First-principles data

Crystal; Symmetry; Functional; Mean Cu Bader volume [Å³]; Mean In Bader volume [Å³]; Mean Ti Bader volume [Å³]; Mean Te Bader volume [Å³]
CuInTiTe₃; Cmcm, no. 63; r²SCAN+rVV10; 14.4; 25.0; 11.5; 33.6